Computed values

* Ti$_{2}$AlC (space group P6$_{3}$/mmc), migration of the Ge interstitial: PBEsol on r²SCAN geometries (remark: not checked against measurements) migration barrier within the (001) plane 0.12 eV, upper bound on the migration barrier for three-dimensional diffusion 7.44 eV, formation energy of the highest transition state for Ge migration, referenced to bulk Ge 0.26 eV
* diffusion of the N vacancy in bulk rock-salt TiN: r²SCAN (remark: not checked against measurements) E$_{m}$ 3.78 eV